Computed values

formula, case, theory, remark, per-cell infrared absorption intensity for light polarized normal to the surface [km/mol]
amorphous SiO2 with 4.1 OH per nm², "band of the symmetric C-H stretch of CH3 bonded to Si (2 modes per cell) at the reacting site before the step O-H* + O-SiMe2(NMe2)* → (O)2SiMe2* + HNMe2 (earlier: SiMe2(NMe2)2 binds at O-H and loses NMe2 as HNMe2), 1.5 nm² cell", DFT-PBEsol, "not checked against measurements; one small patch, and a learned potential made the glass", 0.6